Computed values

crystal; space group; system; theory; remark; result
LaPtPdIn; -; (10-10) film, about 8 Å thick, with Y for the outermost La; GGA-PBEsol; -; DOS within ~0.2 eV of E_F 0.594 states/eV per atom
BaP2O4H4; Ccce; neutral H interstitial, 44-atom cell, from the pure elements; HSE06+D3(BJ); doubtful: it includes the strain energy of another functional's geometry; E_f 2.66 eV
orthorhombic ZrNiBi; Pmma, No. 51; -; rev-vdW-DF2; -; mean atomic volume 22.1 Å3/atom
hexagonal RhAl3; P63/mmc, No. 194; -; r²SCAN; -; "cell parameter a 4.255 Å; c 7.745 Å"
(110) tetragonal La4YSe5 surface; I4/mmm, No. 139; thickness t = 11.9 Å; GGA-PBEsol; -; work function φ 2.56 eV
B1 hafnium(IV) carbide; -; Gd-on-Hf substitution, site fraction 1/16; r²SCAN; -; substitutional energy 2.65 eV
(100) orthorhombic MgZn2S2Se surface; Imm2, No. 44; thickness t = 3.9 Å; r2SCAN+D3(BJ); -; IP 6.35 eV
triclinic La3Pt3Ge; P-1, No. 2; neutral La monovacancy (7-fold site), relative to the pure elements, supercell of 28 atoms; SevenNet-0 (machine-learned potential); -; E_f 2.30 eV
Pt3TeSe5; -; Sb-on-Te substitution in a sheet, site fraction 1/4; vdW-DF3-opt2; doubtful; work function φ 5.70 eV
SrIr2In2; I4/mmm; (100) surface, 9.0 Å film; r2SCAN+SOC; -; work function φ 4.00 eV
cubic Ta3Sn; Pm-3n, No. 223; Be-on-Sn substitution, site fraction 1/8; GGA-PBEsol; -; DOS within ~0.4 eV of E_F 1.026 states/eV per atom
Zr4IrGa; P4/mcc; neutral Zr-on-Ga antisite, 24-atom cell; HISS; -; DOS within ~0.4 eV of E_F 0.832 states/eV per atom
Pt4CuGa; C2/m; (100) surface, 16.5 Å film; r²SCAN; -; "mean nearest-neighbour distance 2.604 Å; vertical distance between the film's topmost and bottommost nuclei 14.42 Å; shortest nearest-neighbor distance 2.565 Å"
Pd6NiAg2Sn3; C2/m; -; GGA-PBEsol; -; E_form -0.38 eV atom⁻¹
tetragonal Sr4Cu4SOSe2F4; I4mm, No. 107; -; GGA-PBEsol; -; mean atomic volume 16.3 Å3/atom
tetragonal SrCrF4; I4/mcm, No. 140; Cl-on-F substitution, site fraction 1/16; revTPSS; -; "total magnetic moment per cell 16 μ_B; highest spin magnetic moment among all atomic sites 3.677 μ_B"
SrNi2Ga2; I4/mmm; (101) surface, 11.5 Å film; GGA-PBEsol; -; work function φ 4.18 eV
BaRh2Zn2; I4/mmm; (100) surface, 4.5 Å film; GGA-PBEsol; doubtful; DOS within ~0.2 eV of E_F 0.863 states/eV per atom
(001) monoclinic Ca4IrZn surface; C2/c, No. 15; thickness t = 11.0 Å; r²SCAN; -; calculated band gap E_g 0.00 eV
NiAl2; -; (100) film, approximately 8 Å in thickness, {100}-oriented in the parent tetragonal frame, indium in place of the outermost aluminum; HSE; -; calculated band gap E_g 0.00 eV
monoclinic gallium monotelluride; -; Hg-on-Ga substitution (site 1 of 3), dopant: Hg, 16.7%; rVV10; doubtful; "total magnetic moment per cell 0.097 μ_B; highest spin magnetic moment among all atomic sites 0.050 μ_B"
rhombohedral Bi3SbSeTe5; R3m, No. 160; S-on-Se substitution, site fraction 1/4; r2SCAN+D3(BJ); -; substitutional energy 0.01 eV
orthorhombic VCr3; Cmcm, No. 63; -; WC; -; DOS within ~0.2 eV of E_F 0.558 states/eV per atom
(110) beta-cristobalite-type germanium oxide surface; I-42d, No. 122; thickness t = 7.2 Å; PBE0@PBE; -; conduction band minimum below the vacuum level 4.85 eV